Simulation summary

With HSE06-D3(BJ)//r2SCAN+rVV10, we obtain for the ligand transfer F* + BCl3 → Cl* + BFCl2, which hands Cl to a top Si atom (originally bonded to 3 N and 1 F) on β-Si3N4(0001) slab whose surface carries 6.0 F atoms and 6.0 NH species per nm² (1.50 nm² cell) (remark: not checked against measurements) an initial-state adsorption energy E_ads (negative values indicate binding) of -0.42 eV, an E_rxn, isolated reactants to isolated products of -0.06 eV, a reaction energy before product desorption, relative to the separated reactants of -0.33 eV and a product desorption energy of 0.27 eV.

With HSE06-D3(BJ)//r2SCAN+rVV10, we obtain for the reaction GeH4(g) + Cl* → GeH3* + HCl(g) (exchange with a surface group; the two bonds swap partners) at a surface Si atom on Cl-terminated Si(110) (1.25 nm² cell) (remark: not checked against measurements; includes the strain of a crowded layer) a binding energy before reaction (negative if bound) of -0.21 eV, an energy of reaction between isolated reactants and isolated products of 0.47 eV and a reaction energy ΔE, separated reactants → adsorbed products (before desorption) of 2.71 eV.

With r2SCAN+rVV10, we obtain for the reaction Hf(NEtMe)4 → Hf(NEtMe)3* + NEtMe* (dissociative adsorption) on uncovered monoclinic ZrO2(-111) (1.33 nm² cell) (remark: not checked against measurements; a more strongly bound state lies off this path) a binding energy before reaction (negative if bound) of -3.46 eV.

With HSE06-D3(BJ)//r2SCAN+rVV10 with a ωB97M-V cluster correction, we obtain for the reaction O-H* + Si2H6 → O-SiH2(SiH3)* + H2 (first ligand exchange) on α-cristobalite SiO2(101) with a single-silanol density of 4.9 nm⁻² (1.63 nm² cell) (remark: not checked against measurements) an initial-state adsorption energy ΔE_ads (negative if energetically favourable) of -0.41 eV, an E(separated products) − E(separated reactants) of -1.00 eV, a ΔE (separated reactants → adsorbed products, before desorption) of -1.08 eV and a desorption energy of the gas-phase product of 0.07 eV.

With r2SCAN+rVV10, we obtain for the reaction GeH4(g) + Cl* → H* + GeH3Cl(g) (exchange with a surface group; the two bonds swap partners) at a surface Ge atom next to Ge on (2×1) phase of Cl-covered Si(001) (2.36 nm² cell) (remark: not checked against measurements) a binding energy before reaction (negative if bound) of -0.14 eV, an energy of reaction between isolated reactants and isolated products of 0.01 eV, a reaction energy ΔE, separated reactants → adsorbed products (before desorption) of 0.05 eV and a desorption energy of the gaseous product of -0.04 eV.

With rev-vdW-DF2//r2SCAN+rVV10, we obtain for the reaction SiH2Cl2(g) → SiHCl2* + H* (dissociative adsorption) at the two atoms of one dimer (bare Si and bare Si) on clean Si(001)-(2×1) with one Sb atom in the nearest equivalent top-layer site not bonded to the reaction site (2.36 nm² cell) (remark: not checked against measurements) a binding energy before reaction (negative if bound) of -0.41 eV, a product energy referenced to the separated reactants of -2.24 eV and an E_rxn at the most stable site found (product vs. separated reactants) of -2.33 eV.

Calculations on the reaction Zn(CH3)2(g) → ZnCH3* + CH3* (dissociative adsorption) at the two atoms of one dimer (bare As and bare As) on bare c(4×4)β-reconstructed GaAs(001) surface (the dimer is the middle one of its block, 1.28 nm² cell) with r2SCAN+rVV10 (remark: not checked against measurements) yield a binding energy before reaction (negative if bound) of -0.51 eV.

Calculations on the reaction Mg(C5H5)2(g) → MgC5H5* + C5H5* (dissociative adsorption; MgC5H5 goes to the Ga atom and C5H5 to the N atom) at two top atoms that surface each other across a trough (bare Ga and bare N) on clean GaN(11-20) (1.14 nm² cell) with RPBE//r2SCAN+rVV10 (remark: not checked against measurements) yield a binding energy before reaction (negative if bound) of 0.03 eV.

With r2SCAN+rVV10, we obtain for the ligand transfer F* + SiHCl(CH3)2 → Cl* + SiHF(CH3)2, which hands Cl to a top Zr atom (originally bonded to 6 F) on (-111)-oriented β-ZrF4 surface (1.80 nm² cell) (remark: not checked against measurements) an initial-state adsorption energy E_ads (negative values indicate binding) of -0.65 eV, an E_rxn, isolated reactants to isolated products of -0.12 eV, a reaction energy before product desorption, relative to the separated reactants of -0.56 eV and a product desorption energy of 0.44 eV.

With ωB97M-V//r2SCAN+rVV10, we obtain for the etch step CF3I(g) → CF3 (on 1 O and 1 Ti) + I (on 1 Ti) (CF3I breaking its C-I bond) on adsorbate-free, TiO2-terminated (001) slab of tetragonal SrTiO3 (1.21 nm² cell) (remark: not checked against measurements) an initial-state adsorption energy E_ads (negative values indicate binding) of -0.58 eV and an energy of reaction, separated reactants to product of -2.67 eV.

Calculations on the reaction H(g) + Cl* → HCl(g) (abstraction by a radical) at a surface Ge atom on Cl-terminated Ge(111) (1.25 nm² cell) with rev-vdW-DF2//r2SCAN+rVV10 (remark: not checked against measurements) yield a binding energy before reaction (negative if bound) of -0.04 eV, an energy of reaction between isolated reactants and isolated products of -1.13 eV, a reaction energy ΔE, separated reactants → adsorbed products (before desorption) of -1.27 eV and a desorption energy of the gaseous product of 0.14 eV.

With HSE06-D3(BJ)//r2SCAN+rVV10, we obtain for the ligand transfer F* + SiCl3(CH3) → Cl* + SiFCl2(CH3), which hands Cl to a top Al atom (originally bonded to 2 O and 2 F) on a-Al2O3 surface, F surface density 7.2 nm⁻² (1.11 nm² cell) (remark: not checked against measurements; one patch of a glass that a learned potential made; the surface is metastable, as it has a lower form) an initial-state adsorption energy E_ads (negative values indicate binding) of -0.81 eV, an E_rxn, isolated reactants to isolated products of -0.29 eV, a reaction energy before product desorption, relative to the separated reactants of -0.85 eV and a product desorption energy of 0.55 eV.

With rev-vdW-DF2//r2SCAN+rVV10, we obtain for the reaction SiCl3CH3(g) → SiCl2CH3* + Cl* (dissociative adsorption) at two neighbouring atoms of a step's edge (bare C and bare C) on otherwise H-passivated 4H-SiC(0001) surface with bilayer-high steps (2.62 nm² cell) (remark: not checked against measurements; its electronic state is in doubt) a binding energy before reaction (negative if bound) of -0.40 eV.

With HSE06-D3(BJ)//r2SCAN+rVV10, we obtain for the reaction Ga(C2H5)3(g) + H* → Ga(C2H5)2* + C2H6(g) (exchange with a surface group; the molecule's C atom bonds to the surface group's H atom, and the rest of the molecule stays on the surface) at a surface N atom on AlN(000-1) surface with hydrogen adatoms (H on three top atoms in four, 1.00 nm² cell) (remark: not checked against measurements) a binding energy before reaction (negative if bound) of -2.04 eV, an energy of reaction between isolated reactants and isolated products of -1.35 eV, a reaction energy ΔE, separated reactants → adsorbed products (before desorption) of -1.71 eV and a desorption energy of the gaseous product of 0.37 eV.

With r2SCAN+rVV10, we obtain for the reaction AlMe3 → AlMe2* + Me* (dissociative adsorption) on bare TiN film surface, (100) orientation (1.16 nm² cell) (remark: not checked against measurements; its electronic state is in doubt) a binding energy before reaction (negative if bound) of -2.15 eV, a product energy referenced to the separated reactants of -0.60 eV and an E_rxn at the most stable site found (product vs. separated reactants) of -0.98 eV.

With RPBE//r2SCAN+rVV10, we obtain for the reaction O-H* + HfCp(NMe2)3 → O-Hf(NMe2)3* + CpH (first ligand exchange) on hydroxylated HfO2 (monoclinic) (-111), 2.3 terminal + 2.3 bridging OH/nm^2 (1.31 nm² cell) (remark: not checked against measurements) a binding energy before reaction (negative if bound) of 1.67 eV, an energy of reaction between isolated reactants and isolated products of -0.44 eV, a reaction energy ΔE, separated reactants → adsorbed products (before desorption) of -0.14 eV and a desorption energy of the gaseous product of -0.31 eV.